Calculated properties

At the PBE level, Ta$_2$W$_2$Mo (I4mm, No. 107) shows a bulk modulus of 255 GPa.

At the PBEsol level, Cs2SnI6 (Fm-3m) shows a bulk modulus of 11 GPa.

According to PET-OMat-S (machine-learned potential), TaVTeSe$_7$ (P1, No. 1) has a bulk modulus of 45 GPa.

At the PBE+D3(BJ) level, CuAu-ordered Ga$_2$AsP shows a bulk modulus of 77 GPa.